| Compound | Space group | System | Method | Result |
|---|---|---|---|---|
| CdZn2STe2 | I-4m2 | (100) surface, 6.3 Å film | rMS-RPBEl | CBM depth below vacuum 3.72 eV |
| (001)-oriented Au1 Ni1 Y1 surface | P2_1/c | 6.8 Å thin film | r²SCAN+rVV10 | electronic density of states near the Fermi level (within about 0.2 eV) 0.614 states/eV per atom |